Formula, Symmetry, System, Functional, Remark, E_surf [J/m²], measured
B2 CoTi, Pm-3m, "(110) surface, 12.7 Å film", PET-OMat-S (machine-learned potential), -, 1.7, -
BAlNP(11-20) slab, "R3m, No. 160", 6.3 Å film, PBEsol, -, 1.6, -
ordered Ga₀.₅Al₀.₅N(010) slab, "Pmc2₁, No. 26", 16.3 Å film, PBE, doubtful: it includes the strain energy of another functional's geometry, 1.8, -
PbCdTe₂ (lead cadmium telluride), "R-3m, No. 166", "(11-20) facet, 4.5 Å film", PET-MAD-S 1.6 (machine-learned potential), -, 0.1, -
gray As(11-20) slab, "R-3m, No. 166", 13.3 Å film, vdW-DF2, doubtful: it includes the strain energy of another functional's geometry, 0.6, -
MgCoO2, Pmn21, "(100) surface, 6.6 Å film", PBE, not the ground state, 0.9, -
Fe4Co, R-3m, "(0001) surface, 8.2 Å film", SevenNet-l3i5 (machine-learned potential), -, 2.4, -
ordered MgS₀.₇₅Te₀.₂₅(11-20) slab, "P3m1, No. 156", 8.3 Å film, PBEsol, -, 0.4, -
ordered Sb₂S₁.₅Te₁.₅(010) slab, "Cm, No. 8", 4.1 Å film, PBEsol, -, 0.2, -
CoCu intermetallic, "P-6m2, No. 187", "(11-20) facet, 5.0 Å film", PBE, -, 1.9, -
TaAsP(100) slab, "C2/m, No. 12", 8.0 Å film, PBE, -, 1.3, -
β-NaS(11-20) slab, -, 8.9 Å film, PBE, doubtful: it includes the strain energy of another functional's geometry, 0.4, -
B1 NbC(001) slab, -, 8.9 Å film, PBE, doubtful: it includes the strain energy of another functional's geometry, 1.3, NbC (Fm-3m): mean surface energy = 2.35 J/m²
CuSe₂ (copper selenide), "Pa-3, No. 205", "(001) facet, 6.0 Å film", LDA, -, 0.4, -
KLuS₂ (potassium lutetium sulfide), "R-3m, No. 166", "(11-20) facet, 6.0 Å film", PBEsol, doubtful: it includes the strain energy of another functional's geometry, 0.9, -
ordered Sc₀.₈In₀.₂N(001) slab, "I4/m, No. 87", 6.8 Å film, r²SCAN+rVV10, doubtful: it includes the strain energy of another functional's geometry, 1.5, -
monoclinic WZnO₄(001) slab, -, 4.9 Å film, PBEsol, -, 0.8, -
In₂AlAs₃ (indium aluminum arsenide), "P3m1, No. 156", "(11-20) facet, 6.4 Å film", PBE, -, 0.5, -
Nb₃CN₂(001) slab, "Immm, No. 71", 9.4 Å film, PBE, doubtful: it includes the strain energy of another functional's geometry, 1.8, -
bcc Fe(001) slab, -, 8.4 Å film, PET-OMat-S (machine-learned potential), -, 2.7, Fe (Im-3m): mean surface energy = 2.1 J/m² (generally measured just below the melting point)
MnP-type IrSi(100) slab, "Pnma, No. 62", 11.1 Å film, r2SCAN, doubtful: it includes the strain energy of another functional's geometry, 2.7, -
LiPS₃(110) slab, "C2/m, No. 12", 16.9 Å film, PBE, -, 0.0, -
MoCrCN(11-20) slab, "P3m1, No. 156", 5.6 Å film, SevenNet-l3i5 (machine-learned potential), -, 1.9, -
rutile-type IrO₂(100) slab, -, 6.7 Å film, SevenNet-0 (machine-learned potential), -, 1.1, -